DFT results

Q: What does DFT (r2SCAN) give for Cu₂Bi₅O₁₂ (space group #12)?
A: The bandgap calculated with spin–orbit coupling (SOC) is 0.00 eV.

Q: What does DFT (r2SCAN) give for Fe₉Mo₂Hf (space group #166)?
A: The bandgap calculated with spin–orbit coupling (SOC) is 0.00 eV.

Q: What does r2SCAN+U give for PuAc₃Rb₄O₈ (space group #166)?
A: The bandgap calculated with spin–orbit coupling (SOC) is 1.19 eV.

Task: estimate the hybrid DFT (HSE06) result for Sr2NiAuN (space group P4/mmm).
Answer: bandgap calculated with spin–orbit coupling (SOC) 0.00 eV

Q: What does hybrid DFT (HSE06) give for Sn₄In₂Zn₂Ba₃ (space group #164)?
A: The bandgap calculated with spin–orbit coupling (SOC) is 0.00 eV.

Task: estimate the DFT (r2SCAN) result for Al₈Hf₃Sc (space group #160).
Answer: bandgap calculated with spin–orbit coupling (SOC) 0.00 eV

Q: What does DFT (r2SCAN) give for NaZnSb (space group P4/nmm)?
A: The bandgap calculated with spin–orbit coupling (SOC) is 0.00 eV.

Q: What does DFT (r2SCAN) give for Ir₄ZrY (space group #216)?
A: The bandgap calculated with spin–orbit coupling (SOC) is 0.00 eV.

Q: What does DFT (r2SCAN) give for Zn₃IrSr₂ (space group #69)?
A: The bandgap calculated with spin–orbit coupling (SOC) is 0.00 eV.

Q: What does DFT (r2SCAN) give for MoW₂Nb₃ (space group #65)?
A: The bandgap calculated with spin–orbit coupling (SOC) is 0.00 eV.

Q: What does DFT (r2SCAN) give for RhNi₂Hf (space group #123)?
A: The bandgap calculated with spin–orbit coupling (SOC) is 0.00 eV.

Q: What does hybrid DFT (HSE06) give for PbSr₅P₂ (space group #140)?
A: The bandgap calculated with spin–orbit coupling (SOC) is 0.00 eV.

Q: What does DFT (r2SCAN) give for Rb₂CmTe₃O₁₂ (space group #12)?
A: The bandgap calculated with spin–orbit coupling (SOC) is 0.31 eV.

Q: What does DFT (r2SCAN) give for Sn₃InSr₃ (space group #12)?
A: The bandgap calculated with spin–orbit coupling (SOC) is 0.00 eV.

Q: What does DFT (r2SCAN) give for Sc3RuGa3Sn2 (space group P-62m)?
A: The bandgap calculated with spin–orbit coupling (SOC) is 0.00 eV.

Task: estimate the DFT (r2SCAN) result for ZnPtSc₂ (space group #123).
Answer: bandgap calculated with spin–orbit coupling (SOC) 0.00 eV

Task: estimate the DFT (r2SCAN) result for Pu₇O₁₂ (space group #148).
Answer: bandgap calculated with spin–orbit coupling (SOC) 0.00 eV

Task: estimate the hybrid DFT (HSE06) result for BiAuNi (space group #216).
Answer: bandgap calculated with spin–orbit coupling (SOC) 0.00 eV

Task: estimate the DFT (r2SCAN) result for V₂IrS₄ (space group #12).
Answer: bandgap calculated with spin–orbit coupling (SOC) 0.00 eV

Task: estimate the DFT (r2SCAN) result for CsCl-type RuPu.
Answer: bandgap calculated with spin–orbit coupling (SOC) 0.00 eV

Q: What does DFT (r2SCAN) give for CuAu3In (space group Pmmn)?
A: The bandgap calculated with spin–orbit coupling (SOC) is 0.00 eV.

Task: estimate the DFT (r2SCAN) result for In5Sn4Bi (space group P4/mmm).
Answer: bandgap calculated with spin–orbit coupling (SOC) 0.00 eV

Task: estimate the DFT (r2SCAN) result for LiTi2CoIr2Al2 (space group P-4m2).
Answer: bandgap calculated with spin–orbit coupling (SOC) 0.00 eV

Task: estimate the DFT (r2SCAN) result for Au₉Pd₄Sc₁₁ (space group #65).
Answer: bandgap calculated with spin–orbit coupling (SOC) 0.00 eV